Simulation summary

## tetragonal CaZn2GaSi [#119]
r2SCAN meta-GGA results
interband contribution to ε_2 at 0.5 eV: 23
interband contribution to ε_2 at 0.75 eV: 20
interband contribution to ε_2 at 1 eV: 19
interband contribution to ε_2 at 1.25 eV: 12
interband contribution to ε_2 at 1.5 eV: 12
interband contribution to ε_2 at 2 eV: 27

## rhombohedral YInTe2 [#166]
r²SCAN+rVV10 results
interband contribution to ε_2 at 0.5 eV: 0.00
interband contribution to ε_2 at 0.75 eV: 0.00
interband contribution to ε_2 at 1 eV: 0.00
interband contribution to ε_2 at 1.25 eV: 0.07
interband contribution to ε_2 at 1.5 eV: 0.26
interband contribution to ε_2 at 2 eV: 2.7

## orthorhombic Sr2AuAs [#38]
r²SCAN+rVV10 results
interband contribution to ε_2 at 0.5 eV: 11
interband contribution to ε_2 at 0.75 eV: 8.2
interband contribution to ε_2 at 1 eV: 5.0
interband contribution to ε_2 at 1.25 eV: 5.5
interband contribution to ε_2 at 1.5 eV: 5.7
interband contribution to ε_2 at 2 eV: 9.6

## orthorhombic NbRh [#51]
r2SCAN meta-GGA results
interband contribution to ε_2 at 0.5 eV: 136
interband contribution to ε_2 at 0.75 eV: 76
interband contribution to ε_2 at 1 eV: 44
interband contribution to ε_2 at 1.25 eV: 32
interband contribution to ε_2 at 1.5 eV: 30
interband contribution to ε_2 at 2 eV: 29

## rhombohedral Mg4Au2Zn [#166]
r2SCAN meta-GGA results
interband contribution to ε_2 at 0.5 eV: 76
interband contribution to ε_2 at 0.75 eV: 63
interband contribution to ε_2 at 1 eV: 43
interband contribution to ε_2 at 1.25 eV: 30
interband contribution to ε_2 at 1.5 eV: 24
interband contribution to ε_2 at 2 eV: 21

## tetragonal Ca2FeAuN [#123]
r2SCAN meta-GGA results
interband contribution to ε_2 at 0.5 eV: 15
interband contribution to ε_2 at 0.75 eV: 7.8
interband contribution to ε_2 at 1 eV: 10
interband contribution to ε_2 at 1.25 eV: 11
interband contribution to ε_2 at 1.5 eV: 13
interband contribution to ε_2 at 2 eV: 14

## orthorhombic La2Ge3Si [#25]
r2SCAN meta-GGA results
interband contribution to ε_2 at 3 eV: 13
interband contribution to ε_2 at 5 eV: 7.9

## tetragonal CaCu2Zn4 [#139]
r2SCAN meta-GGA results
interband contribution to ε_2 at 0.5 eV: 89
interband contribution to ε_2 at 0.75 eV: 68
interband contribution to ε_2 at 1 eV: 45
interband contribution to ε_2 at 1.25 eV: 24
interband contribution to ε_2 at 1.5 eV: 16
interband contribution to ε_2 at 2 eV: 11

## hexagonal SrPtSn [#189]
r2SCAN meta-GGA results
interband contribution to ε_2 at 3 eV: 12
interband contribution to ε_2 at 5 eV: 7.0

## tetragonal SrMnNiP2 [#119]
r2SCAN meta-GGA results
interband contribution to ε_2 at 3 eV: 7.0
interband contribution to ε_2 at 5 eV: 7.4

## tetragonal Sc2IrGa2 [#127]
r2SCAN meta-GGA results
interband contribution to ε_2 at 3 eV: 14
interband contribution to ε_2 at 5 eV: 6.4

## tetragonal SrZn2Ga2 [#139]
r2SCAN meta-GGA results
interband contribution to ε_2 at 3 eV: 16
interband contribution to ε_2 at 5 eV: 5.1